a-In–Ga–Zn–O with cation ratio In:Ga:Zn = 5:1:3, Zn atom (bonded to 4 O and 1 H; to 4 O without the defect; 1.94 Å from the defect) at interstitial H (charge -1; as H on metal; nearest metals Zn at 1.7 Å, Zn at 1.8 Å, Zn at 1.9 Å, In at 3.3 Å and In at 3.3 Å)
functional: r²SCAN
remark: not checked against measurements; a learned potential made the glass; usually not the lowest form at this charge; without the cell's charged background, about 0.2 eV higher per unit of positive charge; with the core hole its sign may differ
initial-state contribution to the Zn 1s binding energy shift from the average over Zn atoms in the defect-free film: -0.02 eV
defect-induced initial-state shift in the Zn 1s binding energy of the same atom: 0.11 eV

TiO2:Y (rutile, 2 Y_Ti + 1 V_O in 8 f.u.), lowest-energy ordering sampled, (001) thin film, biaxial misfit strain of 0%, Imm2 structure
functional: r²SCAN+rVV10
remark: not checked against measurements
E(strained) − E(stress-free): 0.0 meV per formula unit
average biaxial stress (+ tensile, − compressive): 0.0 GPa